Simulation summary

VHfTaSe6 (R3) | rev-vdW-DF2 | density of states N(E) averaged over approximately EF ± 0.2 eV 0.491 states/eV per atom | spin polarization ratio near the Fermi energy 44.94 % | maximum spin magnetic moment on a single atom 1.488 Bohr magnetons
indium bismuthide (P4/nmm), -3.6% (100) biaxial strain | DFT (r2SCAN) | density of states N(E) averaged over approximately EF ± 0.2 eV 0.268 states/eV per atom | mean in-plane stress (negative in compression) -1.617 GPa
Nb5Pb (Cmmm) | PET-MAD-S 1.6 (machine-learned potential) | frequency of the lowest Γ-point optical mode (negative values denote imaginary frequencies) 64.94 cm⁻¹
LiTaPtZn (F-43m) | PET-OMat-S (machine-learned potential) | volume per atom 14.7 Å³ per atom
Cd2Hg2ZnSe5 (I-4m2), under uniaxial strain of -2% in the [001] direction | Stillinger-Weber (force field) | volume per atom 26.6 Å³ per atom
LaRuSbO6 (P312) | PBE0 | net magnetic moment μ 0.22 μB/atom
Ca2LaPt2PdGa3 (Amm2) | optPBE-vdW (remark: doubtful: it relaxed to a cell whose proportions differ from the given one's by over 8%) | E_form -0.90 eV per atom
Ga5Al3Te3Se5 (P3m1), at 1 GPa | HSE06+D3 | lattice parameter a 3.850 Å | lattice parameter c 32.64 Å | crystallographic density Dx 4.784 g/cm^3 | mean nearest-neighbour distance 2.490 Å | minimum first-shell distance around Te 2.600 Å | maximum first-shell Te–neighbour separation r_max 2.602 Å
TaAl2O4 (Imma), on the lattice of TaGa2O4 | BEEF-vdW | density of states N(E) averaged over approximately EF ± 0.4 eV 0.507 states/eV per atom
GaAlSTeSe (P1), ordering with P1 symmetry, 36% of pairs unlike | hybrid DFT (HSE06) | E_form -0.75 eV per atom
Ga5P2AsSb2 (I-4m2), -3% (001) biaxial strain | DFT (PBEsol) (remark: doubtful: the gap is so narrow that the bands may be inverted) | hole effective mass mh* harmonically averaged over directions 0.084 m_e
HfSn4Se10 (P-3m1), -1% (0001) biaxial strain | r2SCAN+D3(BJ) | εzz (z normal to the (0001) plane) 0.728 %